Within HSE, the (101) surface of AgAl8 (I4/mmm) (10.9 Å film) (remark: doubtful: it includes the strain energy of another functional's geometry) is found to have a surface energy of 1.04 J/m². HfTaNb6 (Amm2) was studied in PET-OMat-S (machine-learned potential), where its bulk modulus equals 154 GPa. Lead incorporated on the arsenic sublattice (Pb_As) (3-fold site) in AsMoNi (P-62m) (1/9 substitution) was studied in LDA, where its density of states within about 0.4 eV of the Fermi level equals 0.752 states/eV per atom. As substituting for Ga in orthorhombic LaGaO3 (Pnma) (1 in 8) was studied in HSE, where its lattice constant a equals 5.563 Å, its lattice constant b equals 7.837 Å, its lattice constant c equals 5.534 Å, its mean distance from the doped site to its 6 nearest neighbours equals 2.089 Å and its change in volume per atom equals 2.293 %.